| Formula | Space group | Case | Functional | Remark | Result |
|---|---|---|---|---|---|
| AlN (aluminium nitride) | - | Ge(Al), q = +1, w/o free-carrier scattering, directional avg. | PBEsol (partly with r2SCAN force constants) + T-matrix and Boltzmann transport | the same calculation in r2SCAN missed its lab check on dopants that give free carriers; the defect's scattering is probably a little low | critical defect concentration for a 10% drop in κL at 300 K 9.1e+18 per cm³; critical defect concentration for a 50% drop in κL at 300 K 1.3e+20 per cm³ |
| reaction Ni(CH3N(CH2)CH2CH(CH3)O)(dmap)* → Ni(dmap)* + CH3N(CH2)CH2CH(CH3)O* on Ni-terminated δ-Ni2Si(100) (axes b < a < c) | - | dmap: 1-dimethylamino-2-propoxide | rev-vdW-DF2 | this method puts whole depositions too far uphill | reaction energy with each species adsorbed separately -0.85 eV |
| As dangling bond (backed by three Ga) near the interface of HfO2 on GaAs(110) | - | depth 1.1 Å in GaAs, interface 2 = lower (110) GaAs face meeting HfO2 | hybrid DFT (HSE06) | one site in one model; this method failed its lab check on Si and SiC | Franck–Condon (vertical) charge transition level, 0 → -1, above the GaAs valence band edge 0.69 eV; E(q = -1, geometry of q = 0) − E(q = -1, relaxed geometry) 0.57 eV; configuration coordinate displacement ΔQ for the 0/-1 transition 5.7 amu^½ Å |
| Al(C2H5)3 adsorbed on the Al/Ir-terminated IrAl(110) surface | - | - | RPBE//rev-vdW-DF2 | the same calculation in rev-vdW-DF2 missed its lab check; a bond is so stretched that an adsorbate may be little more than its pieces; some starts fell apart, so it may be short-lived | Ead (negative = bound) -0.58 eV; formation energy w.r.t. Al(s) + CH4(g) + H2(g) 4.38 eV |
| gas-phase AlCl2⁺ production via e⁻ + AlCl2(SH) → AlCl2⁺ + SH + 2e⁻ | - | - | B2GP-PLYP-D3(BJ)//ωB97X-D3(BJ) | not checked against measurements | thermochemical threshold at 0 K 11.74 eV |
| Ir (iridium) | Fm-3m | Nb replacing Ir at the peak of the γ-surface path for a 1/6[11-2] displacement on (111) | DFT (r2SCAN) | not checked against measurements | E_seg at the site nearest the fault plane, negative for binding -0.074 eV; minimum segregation energy among sites near the fault, negative if attractive -0.194 eV; Δγ per 1% of sites (dilute random solution estimate) -11.3 mJ/m² |
| the gas-phase reaction Zn(CH2SiMe3)Cl → ZnCl + CH2SiMe3 | - | - | r2SCAN-D4//PBE0-D3(BJ) | the same calculation in ωB97M-V missed its lab check | reaction enthalpy for bond cleavage at 298 K 297.4 kJ mol⁻¹ |
| Ti at the coincidence interface of Mo(110) with Si-terminated 3C-SiC(111) | - | most stable site, one solute atom per 0.84 nm², matched at 6:5 surface cells, rotated by 19.5°, SiC strained by 2.3% and 0.2% | DFT (r2SCAN) | an idealized interface, with no sites tried inside the SiC | solute-to-nearest-C distance for the Ti solute 2.48 angstrom; solute-to-nearest-Si distance for the Ti solute 2.63 angstrom; solute-to-nearest-Mo distance for the Ti solute 2.65 angstrom; Ti solute charge from Bader analysis 1.26 e; atomic magnetic moment of the Ti solute, Hirshfeld partitioning 0.00 Bohr magnetons; Voronoi volume VV of solute Ti 17.1 Å³ |
| reaction Cu(CH3N(CH3)CH2CH(CH2)O)(dmap)* → Cu(dmap)* + CH3N(CH3)CH2CH(CH2)O* on Al-terminated θ-CuAl2(001) | - | dmap: 1-dimethylamino-2-propoxide | RPBE//rev-vdW-DF2 | a bond is so stretched that an adsorbate may be little more than its pieces; the barrier may be too low, as DFT didn't follow the whole path; the top lies below the separated reactants or products | reaction barrier measured from the adsorbed reactant -0.09 eV |
| AlPt | P213 | freestanding 0.24 nm (100) film, 2-atomic-layer slab, Al/Pt termination on both sides, each cleaved 0.92 Å above the next Al/Pt layer, in-plane current along the more conductive <100> direction at 300 K | RPBE on rescaled r2SCAN geometries | not checked against measurements | ballistic conductance per unit width 4.08 G₀/nm; ballistic conductance per unit cross-sectional area 1.28 ×10¹⁵ S/m²; bulk-normalized ballistic conductance per area 5.52; σ/σ_bulk in the constant relaxation time approximation with τ = τ_bulk 9.30 |
| CH2C(N)NH(ads) → CH2C(N)N(ads) + H(ads) on NiSi(111) with mixed Ni/Si termination | - | - | optB88-vdW//rev-vdW-DF2 | the same calculation in rev-vdW-DF2 missed its lab check; the surface itself rearranges | reaction barrier measured from the adsorbed reactant 1.50 eV |
| (100)-oriented orthorhombic HfO2 on amorphous SiO2 | - | interstitial O (charge -2; 4.1 Å into the amorphous SiO2 from the interface; nearest its centre are O at 0.0 Å, Si at 1.6 Å and Si at 1.7 Å) in a stack | PBEsol on HSE06 geometries | atoms' shifts narrowly missed their lab check; one small model of the interface; atoms move off their sites | defect-induced initial-state O 1s binding-energy shift for one atom 2.8 Å from the defect center (3rd highest value among 3 site types at that distance) -2.01 eV; change in O 1s binding energy on introducing the defect (initial-state model, single-atom value, 2nd highest among 3 kinds of site 2.8 Å from the defect centre) -1.52 eV; initial-state O 1s core-electron binding energy shift (ΔCEBE) induced by the defect on one atom lying 2.8 Å from its centre, the highest in value of 3 classes at that radius -0.58 eV; initial-state Si 2p BE with the defect minus that without it, for one atom 3.2 Å from the defect center -1.52 eV; initial-state O 1s BE with the defect minus that without it, for one atom 3.5 Å from the defect center -0.51 eV; initial-state Si 2p BE with the defect minus that without it, for one atom 3.7 Å from the defect center -0.98 eV |
| second transition state in the aqueous cleavage of the Si-O bond of Si(NHSiH3)(OSiH3)(OH)-OSiH3 (a cluster model of silicon oxynitride) by HF with H3O⁺ | - | 3 further explicit waters, etchant at 1 mol/L, its parts already together, associative path; at this point: Si-O breaks and H transfer | B3LYP-D4/C-PCM | - | silicon–oxygen separation along the bond to the leaving group 2.324 angstrom; magnitude of the imaginary vibrational frequency 136 cm-1 |
| isolated system of one neutral indium atom and one neutral osmium atom | - | lowest state found, referenced to the free atoms | scalar-relativistic MP2 | not checked against measurements; lacks spin-orbit coupling, which matters here | interatomic potential energy U(r) at r = 2.2 Å -0.590 eV; interatomic potential energy U(r) at r = 2.4 Å -1.630 eV |
| 1T-HfS2 (monolayer, free-standing), defect: V_Hf | - | - | rev-vdW-DF2 | one charge is never the lowest in HSE06 (negative U); such values missed their lab check | (1-/2-) level relative to the valence band maximum 0.87 eV; (1-/2-) level's depth below the conduction band minimum 0.36 eV; (-1/-2) charge transition level relative to the vacuum level -5.65 eV |
| RhSi (rhodium monosilicide) | Pnma | N(i), energetically preferred site, N with 3 Si and 1 Rh neighbors | DFT (r2SCAN) | - | QTAIM atomic charge q(N) -2.06 e; Bader atomic volume of nitrogen 10.9 Å³ |
| amorphous indium gallium oxide with an atomic In:Ga ratio of 1:5 | - | O atom (bonded to 3 Ga; 3.97 Å from the defect) at an O vacancy (charge +2; the missing O was bonded to 3 Ga; nearest metals Ga at 2.0 Å, Ga at 2.2 Å, Ga at 2.3 Å, Ga at 3.2 Å and Ga at 3.9 Å) | HSE06 on r2SCAN geometries | such values missed their lab check; a learned potential made the glass | oxygen-17 quadrupolar coupling C_Q 5.16 MHz |
| aqueous cleavage of the Si-Ge bond of Si(OSiH3)(GeH3)2-GeH3 (a cluster model of SiGe under its native oxide) by F⁻ | - | 3 additional explicit H₂O, etchant at 1 mol L⁻¹, alternative pathway (associative) rather than the lowest found | LC-ωPBE-D3(BJ)/SMD//B3LYP-D4 | this method missed its lab check; rough, as a constrained structure stands in for a saddle; ωB97M-V's barriers for Ge and SiGe are far above those from measured etch rates | free energy of activation ΔG_act (25 °C, max. rise from reactants or any prior minimum) 86.8 kJ mol⁻¹ |
| gas-phase dissociative electron attachment e⁻ + SnCl2(NMe3) → SnCl(NMe3)⁻ (as loosely held pieces) + Cl | - | - | ωB97M-V//ωB97X-D3(BJ) | not checked against measurements | thermochemical threshold at 0 K 3.57 eV |
| bare Ge(100) showing the p(2×2) buckled-dimer structure | - | reaction HfCl4 → HfCl3* + Cl* (dissociative adsorption), slab model with a 1.28 nm² lateral cell | transition-state theory on HSE06-D3(BJ)//r2SCAN+rVV10 | r2SCAN+rVV10 missed its lab check on barriers | log10 of the rate coefficient in s⁻¹ for crossing the barrier out of the adsorbed state at 100 °C 10.6; log10 of the rate coefficient in s⁻¹ for crossing the barrier out of the adsorbed state at 200 °C 11.1; log10 of the rate coefficient in s⁻¹ for crossing the barrier out of the adsorbed state at 300 °C 11.3; log10 of the rate coefficient in s⁻¹ for crossing the barrier out of the adsorbed state at 400 °C 11.5 |
| the reaction Ni(CH2CHCH2)(Cp)* + H* → Ni(CH2CHCH2)* + CpH* on Al/Ni-terminated NiAl(110) | - | - | rev-vdW-DF2 | this method missed its lab check; the path may rise further; only an estimate, as no saddle converged | energy barrier measured from the isolated adsorbed reactants 1.83 eV |
| Zn in place of one Mo atom 4.6 Å below the Mo(100) surface | - | - | RPBE on rescaled rev-vdW-DF2 geometries | the same calculation in rev-vdW-DF2 missed its lab check on pure metals | substitution energy E_sub (Zn on the Mo site, elemental solid reference states) 0.89 eV |
| the reaction Al(acac)(CH3)* → Al(CH3)* + acac* on Al-terminated RuAl(100) | - | acac: acetylacetonate | RPBE//rev-vdW-DF2 | this method puts whole depositions too far uphill | reaction energy with each species adsorbed separately 1.73 eV |
| clean α-Al2O3(0001) surface | - | surface Al atom (bonded to 3 O, and to C of the adsorbate; 0.4 Å above the adsorbate-free surface's top heavy atom) beside intact adsorbed hexafluorobutadiene, coverage 0.73 × 10¹⁴ cm⁻² | PBEsol ΔSCF on r2SCAN+rVV10 geometries | its lab check passed, but had no case like this; its calibration, in a metal, may not carry over | Al 2p3/2 binding energy (referenced to the vacuum level of the adsorbate-free surface, calibrated to one measured line) 77.55 eV |
| the gas-phase dissociation ZnH(NHtBu) → ZnH + NHtBu | - | - | r2SCAN-D4//ωB97X-D3(BJ) | not checked against measurements | BDE at 0 K 3.17 eV |
| Cl in place of one Si atom in the top plane of the Si-terminated PtSi(011) surface | - | axes b < a < c, Cl relaxes off the site | r2SCAN+rVV10 on rescaled rev-vdW-DF2 geometries | the same calculation in rev-vdW-DF2 missed its lab check on pure metals; metastable, as the impurity lies lower away from the site | Cl-for-Si substitutional energy with μ(Cl) = E(HCl, gas) − ½E(H2, gas) and μ(Si) = E(solid Si) per atom -0.18 eV; segregation energy E_seg with respect to the same type of site at a depth of 5.1 Å (negative if this site is favoured) -3.38 eV |
| amorphous In-Ga-Zn-O (In:Ga:Zn = 4:2:3) | - | Ga atom (bonded to 4 O; to 5 O without the defect; 2.11 Å from the defect) at an O vacancy (charge +2; the missing O was bonded to 2 In, 1 Ga and 1 Zn; nearest metals Ga at 2.1 Å, In at 2.4 Å, In at 2.5 Å, Zn at 2.7 Å and In at 3.0 Å) | DFT (r2SCAN) | not checked against measurements; a learned potential made the glass; without the cell's charged background, about 0.2 eV higher per unit of positive charge; with the core hole its sign may differ | initial-state ΔBE(Ga 1s) vs. the Ga mean in the defect-free film 0.41 eV; defect-induced initial-state shift in the Ga 1s binding energy of the same atom 0.46 eV |
| beta-Ga2O3 | C2/m | Os on Ga's site, in its lowest form at each charge | DFT (r2SCAN) | the supercell may bias an open shell's anisotropy; not checked against measurements | lowest eigenvalue of the elastic dipole tensor in charge state 0 (positive for lattice expansion) 3.1 eV; second-largest principal component of the elastic dipole tensor for charge state 0 (positive if the defect expands the lattice) 5.6 eV; P1 in the 0 charge state (elastic dipole principal values ordered P1 ≥ P2 ≥ P3, positive for dilatation of the crystal) 7.8 eV |
| polar o-HfO2 with 6.25% of the cations replaced by Si | - | (111)-oriented film, ε = -1% (biaxial), one Hf30Si2O64 special quasirandom structure, monodomain, x1 along the long cell axis, x3 along P referenced to fluorite | DFT-LDA | not checked against measurements | e33 piezoelectric coefficient -1.69 C m⁻²; e31 piezoelectric coefficient -1.51 C m⁻²; e32 piezoelectric coefficient -1.37 C m⁻²; e15 piezoelectric coefficient -0.22 C m⁻²; e24 piezoelectric coefficient 0.89 C m⁻² |
| gas-phase dissociative electron attachment e⁻ + Mo(OMe) → Mo⁻ + OCH3 | - | - | r2SCAN-D4//ωB97X-D3(BJ) | not checked against measurements | thermochemical threshold at 0 K 2.60 eV |
| the reaction AlH3F* → AlH2F* + H* on Al/Rh-terminated RhAl(110) | - | - | harmonic transition-state theory on optB88-vdW//rev-vdW-DF2 | the same calculation in rev-vdW-DF2 missed its lab check on barriers | log10 of the rate constant of the forward reaction in s⁻¹ at 200 °C 12.6; log10 of the rate constant of the forward reaction in s⁻¹ at 300 °C 12.7; log10 of the rate constant of the forward reaction in s⁻¹ at 400 °C 12.8; 300 °C reverse rate constant per site at unit coverages, log10(k/s⁻¹) 9.6 |
| amorphous In-Ga-Zn-O (In:Ga:Zn = 2:1:2) | - | O atom (bonded to 1 Ga and 3 Zn; 3.00 Å from the defect) at an O vacancy holding two H (charge +2; as one H on metal and a hydroxyl; the missing O was bonded to 1 In, 1 Ga and 2 Zn; nearest metals Zn at 1.8 Å, Zn at 2.0 Å, Ga at 2.2 Å, In at 2.9 Å and Zn at 3.3 Å) | LAK on r2SCAN geometries | such values missed their lab check; a learned potential made the glass | oxygen-17 quadrupolar coupling C_Q 2.50 MHz |